{"compound": "Rb2K3AgO2Te", "space_group": "Pmm2", "system": "biaxially strained by +3% in the (100) plane", "method": "MACE-MPA-0 (machine-learned potential)", "strain energy E_s [meV per atom]": 8.217, "mean biaxial stress (tension positive) [GPa]": 1.252}